Computed values

| Crystal | Case | Theory | Remark | Result |
|---|---|---|---|---|
| bare RuAl(110) | ordered monolayer of the phosphonic acid C10H6F17O3P (R-PO(OH)2 → RPO3H* + ½ H2, R = 1H,1H,2H,2H-perfluorodecyl) | r2SCAN+rVV10 on rev-vdW-DF2 geometries | this kind of calculation missed its lab check; r2SCAN+rVV10's magnetism here may be an artefact | most favourable monolayer density in terms of energy per molecule (of 2.28, 2.66 and 3.19) 3.19 molecules/nm² |
| bare Pt(111) | ordered monolayer of the thiol C7H8S (R-SH → RS* + ½ H2, R = benzyl) | rev-vdW-DF2 | this kind of calculation missed its lab check | most favourable monolayer density in terms of energy per molecule (of 3.75, 4.28 and 5) 3.75 molecules/nm² |
| clean (10-10) facet of GaN | ordered monolayer of the phosphonic acid C11H26NO3P (R-PO(OH)2 → RPO3H* + H*, R = 11-aminoundecyl, H* on a surface anion) | optB88-vdW on rev-vdW-DF2 geometries | this kind of calculation missed its lab check; at one density or more, protons moved, so the layer isn't quite the equation's product | most favourable monolayer density in terms of energy per molecule (of 2.43, 3.04 and 4.06) 3.04 molecules/nm² |
| clean α-Al2O3(0001) surface | ordered monolayer of the carboxylic acid C12H25NO2 (R-COOH → RCOO* + H*, R = 11-aminoundecyl, H* on a surface anion) | r2SCAN+rVV10 on rev-vdW-DF2 geometries | this kind of calculation missed its lab check | most favourable monolayer density in terms of energy per molecule (of 2.56, 3.41 and 5.11) 3.41 molecules/nm² |
| (111) face of bare aluminum | ordered monolayer of the thiol C12H10S (R-SH → RS* + ½ H2, R = biphenyl-4-yl) | BEEF-vdW on rev-vdW-DF2 geometries | this kind of calculation missed its lab check | most favourable monolayer density in terms of energy per molecule (of 3.63, 4.15 and 4.84) 3.63 molecules/nm² |
| clean (10-10) facet of AlN | ordered monolayer of the carboxylic acid C7H6O2 (R-COOH → RCOO* + H*, R = phenyl, H* on a surface anion) | r2SCAN+rVV10 on rev-vdW-DF2 geometries | this kind of calculation missed its lab check | most favourable monolayer density in terms of energy per molecule (of 2.59, 3.24 and 4.32) 3.24 molecules/nm² |
| (0001) face of bare titanium | ordered monolayer of the phosphonic acid C4H11O3P (R-PO(OH)2 → RPO3H* + ½ H2, R = butyl) | optB88-vdW on rev-vdW-DF2 geometries | this kind of calculation missed its lab check; r2SCAN+rVV10's magnetism here may be an artefact; at one density or more, without spin, though the layer may be magnetic; at one density or more, a packing that reacted further is lower, so the layer may not last | most favourable monolayer density in terms of energy per molecule (of 3.37, 3.85 and 4.49) 3.37 molecules/nm² |
| bare CoSi2(111), ending in a Si-Co-Si trilayer | ordered monolayer of the carboxylic acid C9H18O2 (R-COOH → RCOO* + ½ H2, R = octyl) | r2SCAN+rVV10 on rev-vdW-DF2 geometries | this kind of calculation missed its lab check; at one density or more, includes a rearrangement of the surface | most favourable monolayer density in terms of energy per molecule (of 3.28, 4.1 and 5.47) 4.10 molecules/nm² |